Simulation summary

r2SCAN+rVV10 gives Ti-alloyed polar Pca2₁ Hf0.5Zr0.5O2 with Ti on 6.25% of cation sites (stress-free, one quasi-random Hf15Zr15Ti2O64 cell) a mass density of 8.070 g cm⁻³ and an ω_eff of the polar phonons of 298 cm-1.
r2SCAN+rVV10 + harmonic transition-state theory on rescaled r2SCAN geometries and vibrations predicts that O migration by the interstitial mechanism in Ir [Fm-3m] (under 1 bar each of H2O and H2, as if the solution stayed dilute and no compound formed) (remark: the same calculation in r2SCAN missed its lab check on diffusivities) has a log10 permeability in atoms/(m·s) at 100 °C of -74.8, a log10 permeability in atoms/(m·s) at 400 °C of -32.3 and a log10 permeability in atoms/(m·s) at 800 °C of -12.5.
DFT-r2SCAN predicts that Mo on Si's site in 4H-SiC [P63mc] (4H polytype, quasi-cubic (k) Si site, charge +2) has a Mo displacement from the ideal lattice site of 0.06 Å.
B2GP-PLYP-D3(BJ)//ωB97X-D3(BJ) predicts that the gas-phase dissociation SiCl3(acac) → SiCl3 + acac (acac: acetylacetonato) (remark: not checked against measurements) has a D_0 of 4.22 eV.
DFT-r2SCAN predicts that an In atom (bonded to 5 O; 2.73 Å from the defect) at an O vacancy holding one H (charge +1; as H on metal; the missing O was bonded to 4 In; nearest metals In at 2.0 Å, In at 2.3 Å, In at 2.6 Å, In at 2.7 Å and Ga at 3.4 Å) in In-Ga-Zn oxide (amorphous, 10:1:1 metal atomic ratio) (remark: not checked against measurements; a learned potential made the glass; without the cell's charged background, about 0.2 eV higher per unit of positive charge; with the core hole its sign may differ) has an In 1s binding energy shift in the initial-state approximation, relative to the In mean in the pristine film of 0.30 eV and an In 1s binding energy shift in the initial-state approximation, relative to the same atom without the defect of 0.25 eV.
RPBE//r2SCAN+rVV10 predicts that the etch step *RuCl + *Cl → RuCl2(g) (the Ru is an adatom, and takes Cl from the terrace) on Ru(0001) with a terrace Cl density of 6.0 per nm² (1.01 nm² cell) (remark: not checked against measurements; its electronic state is in doubt; the open-shell product is less sure) has a ΔE_rxn (to separated products) of 2.62 eV.
DFT-r2SCAN gives Cu3Al [#59] (with the a axis shorter than b) (remark: not checked against measurements) a spin-summed Fermi surface area of 39.7 Å⁻², a Fermi velocity averaged over the Fermi surface of 10.5 ×10⁵ m/s and a g(E_F), electronic density of states per atom at the Fermi level of 0.309 states/(eV atom).
B2GP-PLYP-D3(BJ)//ωB97X-D3(BJ) gives the gas-phase dissociative electron attachment e⁻ + Ni(MeCp)F → NiF⁻ + MeCp (remark: not checked against measurements; a ground state's spin is unsure) an E_th (thermochemical, 0 K) of 2.15 eV.
PBE0-D3(BJ)//ωB97X-D3(BJ) predicts that the gas-phase dissociation Mo(NtBu)Br2 → Mo(NtBu)Br + Br (remark: not checked against measurements) has a D_0 of 3.64 eV.
optB88-vdW//r2SCAN+rVV10 gives the reaction O-H* + MoO2Cl2 → O-MoO2Cl* + HCl at a full inhibitor layer of (dimethylamino)trimethylsilane (bound by SiMe3(NMe2) + H* → SiC3H9* + C2H7N; 3.4 per nm²), less one molecule per cell, on silicon (100)-(2×1) surface in which every dimer carries one OH group and one hydrogen atom (OH always on the same side of the row) (1.18 nm² cell) (remark: not checked against measurements) a ΔE_r for non-interacting reactants going to non-interacting products of -0.48 eV.
RPBE//r2SCAN+rVV10 predicts that the reaction Mg(C5H5)2(g) + H* → MgC5H5* + C5H6(g) (exchange with a surface group; the molecule's C atom bonds to the surface group's H atom, and the rest of the molecule stays on the surface) at a surface Al atom on hydrogen-terminated AlN(0001) surface (H on three top atoms in four, 1.00 nm² cell) (remark: not checked against measurements; other bonds change too; the product isn't quite the equation's) has an energy change on going from the separated reactants to the separated products of 1.04 eV and a desorption energy of the gas-phase product of 2.00 eV.
RPBE gives the Rh_Cu defect in fcc Cu (remark: the same calculation in PBEsol missed its lab check) a V_rel of 2.5 Å³, a strain derivative of the formation energy under tensile biaxial strain in the (111) plane of -26 meV/% and a dE_f/dε (uniaxial stress ∥ [100], tensile ε > 0) of -4 meV/%.
DFT-r2SCAN predicts that InAs (F-43m) with Si on 3.7% of the In sites (6.6×10²⁰ cm⁻³) (periodic array of neutral dopants, at the undoped r2SCAN+rVV10 lattice, no spin-orbit coupling) (remark: the same calculation in HSE06 missed its lab check) has a computed carrier-induced bandgap shift at matched electron density (undoped host, uniform neutralising background) of -0.009 eV.
DFT-PBEsol predicts that the F_i defect in α-GaN (in the lowest form on its migration path) (remark: a rival form or path lies close; not checked against measurements) has a V_rel (q = -1, E_F = VBM) of 8.2 Å³ and a trace of the relaxation volume tensor for q = -1, E_F at the CBM of 2.6 Å³.
rev-vdW-DF2 predicts that a (110) slab of CuAl2 [#140] (outer planes as cut: Al/Al2/Al/Cu2 at depths of 0.0/1.4/2.7/3.5 Å, axes: 6.0 × 6.0 × 4.9 Å) (remark: not checked against measurements) has a work function of 4.4 eV.
HSE06 at r2SCAN's lattice gives a Si_Ga-H_i pair in CuAu-type In0.5Ga0.5As (In and Ga in alternate (001) planes (the real alloy is mostly random), charge 0, Cs symmetry) a d(Si–H) at the defect (64-atom host supercell, 1 k-point) of 1.518 Å.
r2SCAN+rVV10 gives a coherently strained Hf film on a MoS2 monolayer (1 monolayer) a work function of 4.38 eV, a closest film–substrate contact to S, first film layer of 2.49 Å, a first-layer Bader charge per atom of 0.77 e, a magnitude of the Hirshfeld spin moment per top-layer atom of 0.67 Bohr magnetons and an E_d − E_F of the surface layer of 1.48 eV.
ωB97M-V//r2SCAN+rVV10 predicts that the reaction O-H* + HfCp(NMe2)3 → O-Hf(C5H5)(NMe2)2* + HNMe2 (HfCp(NMe2)3 = (cyclopentadienyl)tris(dimethylamido)hafnium) at a full inhibitor layer of butyl(dimethylamino)dimethylsilane (bound by SiMe2(nBu)(NMe2) + H* → SiC6H15* + C2H7N; 2.5 per nm²) on amorphous HfO2 surface bearing 6.7 OH groups per nm² (1.19 nm² cell) (remark: not checked against measurements; from a constrained structure, not a true saddle; one patch of a glass that a learned potential made) has an energy of the transition state with respect to the separated reactants of 5.46 eV, a ΔE‡ (from the adsorbed state) of 6.34 eV and a TS energy on the inhibited surface relative to that on the uninhibited surface, each at its best site of 7.27 eV.
DFT-r2SCAN gives an O atom (bonded to 2 In and 2 Zn; 3.71 Å from the defect) at an O vacancy holding one H (charge -1; as H on metal; the missing O was bonded to 1 In, 1 Ga and 1 Zn; nearest metals Zn at 1.6 Å, In at 2.0 Å, Ga at 2.5 Å, Zn at 3.1 Å and Zn at 3.5 Å) in a-InGaZnO4 (cooling rate 270 K/ps) (remark: not checked against measurements; a learned potential made the glass; it may ionize in a larger cell; metals trap two of the electrons, and in HSE06 such forms are almost never as stable as charge +1; includes a lasting rearrangement of the glass; without the cell's charged background, about 0.2 eV higher per unit of positive charge; with the core hole its sign may differ) an O 1s binding energy shift in the initial-state approximation, relative to the O mean in the pristine film of 0.51 eV and an O 1s binding energy shift in the initial-state approximation, relative to the same atom without the defect of 0.00 eV.
rev-vdW-DF2 predicts that the band of the rock of CH3 bonded to Si (mixed with the antisymmetric Si-C stretch of CH3 bonded to Si; motion of the slab's own bonds; the 3rd highest in wavenumber of 3 such; 12 modes per cell) on α-cristobalite SiO2(101) with 2.4 OSiMe3 and 2.4 OH per nm² (1.6 nm² cell) (remark: not checked against measurements; one of several forms of this termination; less sure, as it couples to atoms that were held) has a surface-normal component of the infrared intensity per cell of 2.8 km/mol.
DFT-r2SCAN gives a Ge_Si-Si_N pair in β-Si3N4 (charge +3, Cs symmetry, local vibrational mode: the 2nd highest of 4, mostly of atoms other than the defect's Si, in a phonon gap) a fraction of the mode's kinetic energy on an N atom 1.74 Å from the defect's Si (larger fraction of 2 such atoms) of 0.22, a fraction of the mode's kinetic energy on an N atom 1.74 Å from the defect's Si (smaller fraction of 2 such atoms) of 0.17, a fraction of the mode's kinetic energy on a nearby N atom of 0.13, a normalized kinetic energy distribution (KED) weight in the mode for a neighboring N atom 1.85 Å away from the defect's Si of 0.05 and a fraction of the mode's kinetic energy localized on the defect's Si atom of 0.04.
optB88-vdW//rev-vdW-DF2 predicts that the reaction HCHO* → HCO* + H* on Mo/Si-terminated tetragonal MoSi2(110) (remark: the same calculation in rev-vdW-DF2 missed its lab check) has a reaction barrier measured from the adsorbed reactant of 0.58 eV and an apparent activation energy relative to the gas-phase reactant of -1.32 eV.
RPBE ΔSCF on r2SCAN+rVV10 geometries predicts that an F atom (bonded to Si of the surface; one of 3 alike) of reacted SF6 (split into F3S (on Co) and 3 × F (on Si)) on clean CoSi2(111) surface with Si–Co–Si trilayer termination (coverage 0.91 per nm²) (remark: its lab check passed, but had no case like this; other products may be lower) has a BE(F 1s) relative to the Fermi edge with single-line experimental calibration of 684.70 eV.
r2SCAN+rVV10 gives the reaction OH* + CF3COOH → O2CCF3* + H2O (surface group's replacement) on hydroxylated anatase-phase TiO2 (001), terminal OH site density 4.7 per nm² (1.28 nm² cell) (remark: the saddle covers only a later part of the step) a d(H–O) at the TS (bond formed) of 0.97 Å, a d(Ti–O) at the TS (bond formed) of 2.71 Å, a TS bond length of the O–H bond that is cleaved of 1.84 Å, a TS bond length of the Ti–O bond that is cleaved of 2.03 Å and a lower-bound estimate of the transition structure's imaginary frequency of 36 cm-1.
DFT-r2SCAN gives the Ge_Cu defect in Cu2O [#224] a d_min(Ge–O), q = +1 of 2.00 Å, a displacement of Ge from the lattice site in charge state +1 of 0.64 Å, a d_min(Ge–O), q = -1 of 1.76 Å and a displacement of Ge from the lattice site in charge state -1 of 0.56 Å.
rev-vdW-DF2 predicts that the reaction CHCHCHCHCO* → CCHCHCHCO* + H* on Rh(111) (remark: not checked against measurements) has a Δ_rE for separately adsorbed species of 0.01 eV.
ωB97M-V//ωB97X-D3(BJ) gives the gas-phase dissociative electron attachment e⁻ + SiMe(OSiH3) → SiMe⁻ + SiH3O (remark: not checked against measurements) an E_th (thermochemical, 0 K) of 4.72 eV.
r2SCAN with HSE06 band edges predicts that the Ca_Ge defect in diamond-cubic Ge (remark: an unsure finite-size correction; not converged with the cell's size; this method missed its lab check on levels) has a ZPL energy for electron capture by the 0 charge state of 0.50 eV, a Franck–Condon relaxation energy on electron trapping by the 0 charge state of 0.23 eV, a mean energy of the phonons coupled to electron capture by a center of charge 0 of 15 meV, a Huang–Rhys factor S (lower bound, electron capture, q = 0) of 15.7, a classical NMP barrier (e⁻ capture, initial charge state 0) of 0.08 eV and a free-to-bound emission linewidth at 300 K (electron capture in charge state 0) of 0.26 eV.
DFT-PBEsol predicts that PtHg4 [#229] (r2SCAN structure) has a Fermi velocity averaged over the Fermi surface of 6.94 ×10⁵ m/s.
DFT-r2SCAN gives interstitial nitrogen at the commensurate Ru(0001)/NiAl(110) interface (most stable site, one solute atom per 0.93 nm², matched at 8:15 surface cells, rotated by 30°, Ru strained by -0.2% and -2.2%) (remark: an idealized interface, with no sites tried inside the Ru) a shortest N-Ni distance from the solute of 1.87 Å, a shortest N-Ru distance from the solute of 1.95 Å, a shortest N-Al distance from the solute of 2.04 Å, a q_Bader of the N solute of -1.48 e and a V_Vor(N solute) of 8.2 Å³.
DFT-r2SCAN predicts that a Mg_Zr-Va_O pair in monoclinic ZrO2 (charge 0, on the O site with 3 Zr at 2.05 to 2.16 Å, atom: Zr with 6 O at 2.04 to 2.23 Å, 2.3 Å from the defect) has a net Bader charge on Zr in the ground state of 2.60 e and a Zr Bader charge variation ΔQ with respect to the perfect lattice of -0.06 e.
r2SCAN with HSE06 band edges gives the Sb_Zn defect in Zn2SnO4 [#91] (on the 4c site with 4 O neighbours at a mean 1.99 Å) (remark: an unsure finite-size correction; a charge may not be stable; such peaks were too low in GaN) a peak emission energy E_em for hole capture at charge +2 (if radiative) of 0.70 eV.